## YNi2Zn4 (P42/mnm)
r2SCAN results
mean atomic volume: 15.0 A^3/atom

## BeCd2Te3 (Cmc21)
r2SCAN results
mean atomic volume: 30.4 A^3/atom

## Nb2Pt2S4TeSe3 (P1)
rev-vdW-DF2 results
remark: doubtful: it relaxed to a cell whose proportions differ from the given one's by over 8%
mean atomic volume: 20.9 A^3/atom

## scheelite-type NaReO4
r2SCAN results
mean atomic volume: 13.7 A^3/atom

## SrPb2F6 (Immm)
SevenNet-l3i5+D3(BJ) (machine-learned potential) results
mean atomic volume: 17.2 A^3/atom

## Zr8Cu (I4/mmm)
EAM (force field) results
mean atomic volume: 22.3 A^3/atom

## Rh6CuAg7 (Amm2)
PBEsol results
mean atomic volume: 14.9 A^3/atom

## LaPt2Ge (Pnma)
PET-OMat-S (machine-learned potential) results
mean atomic volume: 20.3 A^3/atom